bulk GaAs (F-43m) in which 3.7% of the arsenic sites are occupied by germanium (impurity density 8.1×10²⁰ cm⁻³) (periodic array of neutral dopants, at the undoped r2SCAN lattice, no spin-orbit coupling) was studied in TASK on r2SCAN geometries (remark: not checked against measurements), where its number of free holes contributed by each dopant atom equals 1.

Within r2SCAN + transition-state theory with r2SCAN vibrations, NbSi2 [No. 180] (0.2 at.% excess Si) (remark: this method missed its lab check on diffusion in compounds; a lower path may exist) is found to have an activation energy for net-transport (non-tracer) diffusion of Nb in the basal plane at 300 °C of 4.36 eV, a lg(D⊥c/(cm²/s)) of Nb, net-transport non-tracer diffusivity, T = 100 °C of -62.4, a lg(D⊥c/(cm²/s)) of Nb, net-transport non-tracer diffusivity, T = 300 °C of -41.7, a lg(D⊥c/(cm²/s)) of Nb, net-transport non-tracer diffusivity, T = 400 °C of -36.1, a D0,⟂c(Nb), net-transport diffusion coefficient, not tracer of 0.0004 cm²/s and a ΔV* for Nb diffusion ⊥ c (net transport, not tracer) of 0.86 atomic volumes.

The reaction GeH3C4H9(g) → GeH2C4H9* + H* (dissociative adsorption) at two bonded surface atoms (bare Si and bare Si) on H-covered Si(110) surface, apart from the reacting sites (1.25 nm² cell) was studied in rev-vdW-DF2//r2SCAN+rVV10 (remark: not checked against measurements), where its precursor-state adsorption energy before reaction (negative = bound) equals -0.65 eV and its best-site reaction energy, separated reactants to product (best of the sites found) equals -2.47 eV.

Cleavage through a sheet of Sc on Al sites in the (111) plane of Al [Fm-3m] (3.63 Sc per nm² or 1 per 4 primitive cells of the plane, neutral cell, cut between atomic planes 2.30 Å apart) was studied in PBEsol on rescaled r2SCAN geometries (remark: not checked against measurements), where its change in rigid work of separation per Sc atom relative to the pure crystal equals 0.18 eV, its peak cohesive stress in unrelaxed cleavage, approximated by the stress at r2SCAN's peak-stress opening equals 13.1 GPa and its estimated change in peak cohesive stress (σ_max − σ_max,pure)/σ_max,pure at the r2SCAN peak-traction opening equals 7.7 %.